Mo(PF3)6* dissociation into Mo(PF3)5* and PF3* on O-precovered Mo(110) (6.8 O/nm²), periodic surface cell of 1.75 square nanometres
functional: harmonic transition-state theory on optB88-vdW//rev-vdW-DF2
remark: the same calculation in rev-vdW-DF2 missed its lab check on clean surfaces' barriers; a bond is so stretched that an adsorbate may be little more than its pieces
log₁₀(k_−1/s⁻¹), reverse step, per site with θ = 1 for each reacting adsorbate, T = 300 °C: -2.2

the reaction Ru(Me-amd)2(CO)2* → Ru(CH3NC(CH3)NCH2)(Me-amd)(CO)2* + H* on Ru(0001) precovered with 12.6 Si per nm², 1.59 nm² cell, Me-amd: N,N'-dimethylacetamidinate
functional: harmonic transition-state theory on optB88-vdW//rev-vdW-DF2
remark: the same calculation in rev-vdW-DF2 missed its lab check on clean surfaces' barriers; the surface itself rearranges; the layer rearranges into a higher form than its reference, and a lower one may exist; an adsorbed state may be short-lived; the layer has a lower arrangement that the search missed; the search may have missed a lower arrangement of the layer
log₁₀(k_−1/s⁻¹), reverse step, per site with θ = 1 for each reacting adsorbate, T = 300 °C: -6.2

the reaction Rh(MeCp)(chd)* → Rh(cyclo[C(CH2)CHCHCHCH])(chd)* + H* on Rh(100), chd: 1,3-cyclohexadiene
functional: harmonic transition-state theory on rev-vdW-DF2
remark: this method missed its lab check on barriers; an adsorbate's ring lies on the surface, and has nearly left its metal
log₁₀(k_−1/s⁻¹), reverse step, per site with θ = 1 for each reacting adsorbate, T = 300 °C: -16.8

the reaction SiH2I2* → SiHI2* + H* on Ru/Si-terminated CsCl-type RuSi(110) precovered with 2.1 tmm per nm², 0.97 nm² cell, tmm: trimethylenemethane
functional: harmonic transition-state theory on optB88-vdW//rev-vdW-DF2
remark: the same calculation in rev-vdW-DF2 missed its lab check on clean surfaces' barriers; the surface itself rearranges; the layer rearranges into a higher form than its reference, and a lower one may exist; the barrier may be too low, as DFT didn't follow the whole path
log₁₀(k_−1/s⁻¹), reverse step, per site with θ = 1 for each reacting adsorbate, T = 300 °C: 3.0
log10 of the reactive sticking probability at 300 °C, assuming no blocking by the layer: 0.0

reaction Al(EtCp)(CH3)* → Al(CH3)* + (EtCp)* on Al/Ru-terminated RuAl(110)
functional: harmonic transition-state theory on rev-vdW-DF2
remark: this method missed its lab check on barriers
log₁₀(k_−1/s⁻¹), reverse step, per site with θ = 1 for each reacting adsorbate, T = 300 °C: 8.2

SiH3Cl* ⟶ SiH3* + Cl* on a 7.6 nm⁻² Si-precovered, Si-terminated IrSi(011) surface (b < a < c), periodic surface cell of 1.57 square nanometres
functional: harmonic transition-state theory on r2SCAN+rVV10//rev-vdW-DF2
remark: the same calculation in rev-vdW-DF2 missed its lab check on clean surfaces' barriers; the surface itself rearranges
log₁₀(k_−1/s⁻¹), reverse step, per site with θ = 1 for each reacting adsorbate, T = 300 °C: -2.6

reaction SiH3Cl* → SiH3* + Cl* on Si-terminated MnP-type RhSi(011) (axes b < a < c) precovered with 4.4 CH2CHCH2 per nm², periodic surface cell of 1.58 square nanometres
functional: harmonic transition-state theory on RPBE//rev-vdW-DF2
remark: the layer rearranges into a higher form than its reference, and a lower one may exist; the path may rise further; only an estimate, as no saddle converged
log₁₀(k_−1/s⁻¹), reverse step, per site with θ = 1 for each reacting adsorbate, T = 300 °C: 4.2
log10 of the reactive sticking probability at 300 °C, assuming no blocking by the layer: -23.6

cleavage of SiH4* into SiH3* + H* on a NiSi2(111) slab terminated by Si and pre-covered by 1.7 PF3 per nm², periodic surface cell of 1.15 square nanometres
functional: harmonic transition-state theory on rev-vdW-DF2
remark: this method missed its lab check on clean surfaces' barriers; an adsorbed state may be short-lived
log₁₀(k_−1/s⁻¹), reverse step, per site with θ = 1 for each reacting adsorbate, T = 300 °C: -0.1

reaction Al(C2H5)(Cp)* → Al(C2H5)* + (Cp)* on Al-terminated Ni2Al3(10-11)
functional: harmonic transition-state theory on r2SCAN+rVV10//rev-vdW-DF2
remark: the same calculation in rev-vdW-DF2 missed its lab check on barriers; the saddle has no imaginary mode on a rigid slab
log₁₀(k_−1/s⁻¹), reverse step, per site with θ = 1 for each reacting adsorbate, T = 300 °C: 6.8

surface reaction SiH2Br2(ads) → SiH2Br(ads) + Br(ads) on ScSi(010) with mixed Sc/Si termination (c < a < b)
functional: harmonic transition-state theory on optB88-vdW//rev-vdW-DF2
remark: the same calculation in rev-vdW-DF2 missed its lab check on barriers; a bond is so stretched that an adsorbate may be little more than its pieces; it probably has a faster way to split; no saddle was found on the path
log₁₀(k_−1/s⁻¹), reverse step, per site with θ = 1 for each reacting adsorbate, T = 300 °C: 6.9

reaction HI* → H* + I* on Al-terminated Al3Ta(110) precovered with 6.5 I per nm², periodic surface cell of 1.4 square nanometres
functional: harmonic transition-state theory on r2SCAN+rVV10//rev-vdW-DF2
remark: the same calculation in rev-vdW-DF2 missed its lab check on clean surfaces' barriers; the surface itself rearranges; the layer rearranges into a lower form than its reference; the layer rearranges into a higher form than its reference, and a lower one may exist; an adsorbed state may be short-lived; the layer has a lower arrangement that the search missed; the products may have a lower form, or attract
log₁₀(k_−1/s⁻¹), reverse step, per site with θ = 1 for each reacting adsorbate, T = 300 °C: 4.0

reaction Ti(C2H5)CpCl2* → TiCpCl2* + C2H5* on Al-terminated Al3Ti(110)
functional: harmonic transition-state theory on optB88-vdW//rev-vdW-DF2
remark: the same calculation in rev-vdW-DF2 missed its lab check on barriers; no saddle was found on the path
log₁₀(k_−1/s⁻¹), reverse step, per site with θ = 1 for each reacting adsorbate, T = 300 °C: 4.3